{"formula": "hydroxylated α-Al2O3(0001) slab carrying 15.3 bridging OH groups per square nanometer of surface", "case": "C atom (in C4FeO4; bonded to O and Fe; C-O 1.15 Å, C-Fe 1.75 Å; one of 2 alike) of the adsorbed product of the step Fe(CO)5 → Fe(CO)4* + CO, at a coverage of 0.73/nm²", "xc": "HSE06 ΔSCF on r²SCAN+rVV10 geometries", "remark": "not checked against measurements; the product may have lower forms; less sure, as electrons probably drifted into a level that the hole pulls down", "core-level C 1s binding-energy shift (relative to C bonded to O and Fe in gaseous Fe(CO)5, a mean over 5 such atoms) [eV]": -2.67}
{"formula": "α-cristobalite SiO2(101) surface with 4.9 single silanol groups per nm²", "case": "C atom (in a molecule with no bond to the surface; bonded to 3 F and C; one of 2 alike) of intact adsorbed hexafluoroacetylacetone (enol), at a coverage of 0.61/nm²", "xc": "r²SCAN ΔSCF on r²SCAN+rVV10 geometries", "remark": "not checked against measurements", "C 1s core-level shift relative to C bonded to 3 F and C in gas-phase Hhfac, averaged over 2 such atoms [eV]": -0.15, "initial-state part of the C 1s shift (relative to C bonded to 3 F and C in gaseous Hhfac, a mean over 2 such atoms) [eV]": 0.47, "final-state (screening) part of the C 1s shift (relative to C bonded to 3 F and C in gaseous Hhfac, a mean over 2 such atoms) [eV]": -0.62}